gas-phase dissociation MoO(OEt) → Mo(OEt) + O | CCSD(T)//ωB97X-D3(BJ) (remark: not checked against measurements; some of this molecule's thresholds have a large triples correction) | bond dissociation energy at 0 K: 6.90 eV
HfO2 on In3GaZn2O8 (both amorphous), model's 2 O atoms bonded to two In and one Hf in the amorphous In3GaZn2O8 in a stack | PBEsol on HSE06 geometries (remark: atoms' shifts narrowly missed their lab check; one small model of the interface) | mean initial-state O 1s binding-energy shift (relative to the mean line inside the amorphous In3GaZn2O8): -0.12 eV | lowest initial-state O 1s binding-energy shift (relative to the mean line inside the amorphous In3GaZn2O8): -0.33 eV | highest initial-state O 1s binding-energy shift (relative to the mean line inside the amorphous In3GaZn2O8): 0.09 eV
polar orthorhombic Pca2₁ HfO2 with a proton bound to O at the 180° domain wall on (010), with the tetragonal pattern reversed and the polar layers in register, which is locally Pbca, charge +1, defect at (0.25, 0.25, 0.25) of the non-polar parent's cell, 4-fold O site, one defect per 53 Å² of wall, wall moving with oxygen staying in its cation tetrahedron | r²SCAN on r²SCAN+rVV10 geometries (remark: not checked against measurements) | barrier for the same area of wall without the defect: 2.063 eV
Sc(CH3C(CH2)CH3)Cl2(ad) → ScCl2(ad) + CH3C(CH2)CH3(ad) on Al3Sc(111) (Al/Sc termination) | r²SCAN+rVV10//rev-vdW-DF2 (remark: this method puts whole depositions too far uphill) | reaction energy (each species adsorbed separately): 0.46 eV
gaseous CH2CHCCH, 10 Pa in 100 Pa of N2 | unimolecular rate theory on ωB97M(2)//PBE0-D3(BJ) (remark: the same calculation in ωB97M-V missed its lab check on main-group rates; faster routes may be missing) | log10 of an upper bound on the total one-step unimolecular decomposition rate in s⁻¹ (100 °C): -42.5 | log10 of an upper bound on the total one-step unimolecular decomposition rate in s⁻¹ (200 °C): -29.9 | log10 of an upper bound on the total one-step unimolecular decomposition rate in s⁻¹ (300 °C): -21.7 | log10 of an upper bound on the total one-step unimolecular decomposition rate in s⁻¹ (400 °C): -15.9
Al2O3 on In3GaZn2O8 (both amorphous), O atom (bonded to 1 Zn at 1.98 Å and 3 In at 2.08 to 2.16 Å; 6.6 Å into the amorphous In3GaZn2O8 from the interface) in a stack | HSE06 hybrid DFT (remark: one small model of the interface) | intrinsic-atomic-orbital (IAO) charge of O (ground state): -0.93 e
bare Mo(110) surface, reaction Hf(NMe2)4 → Hf(NMe2)3* + NMe2* (Hf(NMe2)4 = tetrakis(dimethylamido)hafnium) at a full inhibitor layer of trimethoxy(propyl)silane (bound by Si(nPr)(OMe)3 → SiC5H13O2* + CH2O* + ½ H2; 2.0 per nm²), 1.54 nm² cell | r²SCAN+rVV10 (remark: not checked against measurements; an unconfirmed saddle; the inhibitors move aside, over an unknown barrier) | transition-state energy (relative to the separated reactants): 0.64 eV | activation barrier (from the adsorbed state): 1.43 eV | shift of the transition-state energy by the inhibitor (inhibited less uninhibited surface, each at its best site): 3.84 eV
gas-phase unimolecular decomposition of the PFBr2 cation to PBr2 + F⁺ | ωB97M-V//ωB97X-D3(BJ) (remark: not checked against measurements) | dissociation energy at 0 K: 12.57 eV
polar orthorhombic (Pca21) HfO2 with La on 3.12% of the cation sites, Sc on 3.12% of the cation sites and compensating vacancies on 1.56% of the O sites, stress-free, one quasi-random Hf30LaScO63 cell, uniform polarization reversal with oxygen crossing the cation planes, through Pbcm | DFT-LDA (remark: the same calculation in r2SCAN+rVV10 missed its lab check; real films switch at far lower fields) | intrinsic coercive field from the path's steepest slope (forward): 18.2 MV/cm | intrinsic coercive field from the path's steepest slope (backward): 18.5 MV/cm
aqueous cleavage of the B-N bond of B(OH)2-NHB(NH2)2 (a cluster model of boron nitride) by OH⁻, 3 further explicit waters, etchant at 1 mol/L, associative path | PBE0-D3(BJ)/SMD//B3LYP-D4 (remark: this method missed its lab check) | Gibbs energy of the reactant complex relative to the separated reactants (25 °C): 2.3 kJ/mol | Gibbs energy of the first transition state relative to the separated reactants (B-O forms and H transfer, 25 °C): 63.0 kJ/mol | Gibbs energy of the first intermediate relative to the separated reactants (adduct, 25 °C): 27.4 kJ/mol | Gibbs energy of the second transition state relative to the separated reactants (H transfer, 25 °C): 37.9 kJ/mol | Gibbs energy of the second intermediate relative to the separated reactants (adduct, 25 °C): 26.8 kJ/mol | Gibbs energy of the third transition state relative to the separated reactants (B-N breaks, 25 °C): 36.9 kJ/mol
gaseous Ru(NH2), name: amidoruthenium | ωB97M-V//ωB97X-D3(BJ) (remark: not checked against measurements; spin-contaminated) | vertical electron affinity: 0.68 eV
t-Hf0.5Zr0.5O2 (112) slab in vacuum (P42/nmc, 8 cation layers), indexed on a 3.6 × 3.6 × 5.2 Å cell, Hf and Zr in alternate planes, with 1 × (O replaced by 2 F) on each face per 37 Å² cell | one-shot HSE06 on r²SCAN+rVV10 orbitals and geometries (remark: not checked against measurements; the film left that phase as it relaxed, and what it became depends on the search; the k-mesh can miss a band edge) | ionisation energy (mean of both faces): 8.93 eV | electron affinity (mean of both faces): 3.23 eV | computed band gap (counting any surface states): 5.7 eV
bare Cu(110) following nitrogen adsorption, 11.2 × 10¹⁴ cm⁻² N added, 0.72 nm² cell | r²SCAN+rVV10 (remark: a rebuilt layer, which a real surface needn't reach) | number of broken back bonds in the cell: 20
bond scission of adsorbed CH3C(CH2)C(CH3)CHO that gives CH3C(CH)C(CH3)CHO* and H* on ruthenium (10-15) | harmonic transition-state theory on rev-vdW-DF2 (remark: this method missed its lab check on barriers) | log10 of the forward rate constant in s⁻¹ (200 °C): 4.9 | log10 of the forward rate constant in s⁻¹ (300 °C): 6.4 | log10 of the forward rate constant in s⁻¹ (400 °C): 7.4 | log10 of the backward rate constant in s⁻¹ (300 °C, per site at unit coverages): 7.5
diamond cubic Si, complex of a substitutional Ga atom and a substitutional Al atom, in its lowest form at each charge | HSE06 hybrid DFT | change in formation energy at a hydrostatic volume change of -1.5% (charge 0): 99 meV | change in formation energy at a hydrostatic volume change of +1.5% (charge 0): -102 meV | change in formation energy at -2% biaxial strain in the (001) plane in the most favourable orientation (charge 0): 93 meV | change in formation energy at +2% biaxial strain in the (001) plane in the most favourable orientation (charge 0): -215 meV | change in formation energy at -1% strain under uniaxial stress along [110] in the most favourable orientation (charge 0): -18 meV | change in formation energy at +1% strain under uniaxial stress along [110] in the most favourable orientation (charge 0): -80 meV
α-cristobalite SiO2(101) surface with 4.9 single silanol groups per nm², O atom (in Cl3H2HfO2Y; bonded to Hf and Y) of the adsorbed product of the step Y-O-H* + HfCl4 → Y-O-HfCl3* + HCl (earlier: YCp3 binds at O-H and loses Cp as CpH, then H2O replaces the grafted group's Cp with OH, releasing CpH (twice)), coverage 0.61 per nm² | r²SCAN on r²SCAN+rVV10 geometries (remark: one OH had gained or lost an atom beforehand, which the equation doesn't show; the product may have lower forms) | Bader charge of O (ground state): -1.20 e | Bader charge of O (with the core hole, counting its charge): -0.71 e | adsorbate's gain of Bader electrons with the core hole (which overstates the charge transfer): 0.13